Calculated properties

Q: What does HSE06+D3 give for tetragonal Sm2InH2 (space group I4/mmm, tetragonal)?
A: The E_form is -0.79 eV/atom.

Task: estimate the G0W0@r²SCAN, with spin-orbit coupling where it matters, averaged at 300 K, over all directions result for α-PbO (space group P4/nmm).
Answer: mean G₀W₀ electron effective mass 0.38 m₀